Simulation summary

When interstitial Mo in baddeleyite-type HfO₂ (charge +3, spin 1/2, about C1 symmetry, nucleus: Hf with 7 O at 2.04 to 2.25 Å, 3.87 Å from the atom with the most spin) is calculated with PBEsol on HSE06 geometries, the site spin magnetisation (Voronoi-cell integration) is 0.004 electrons.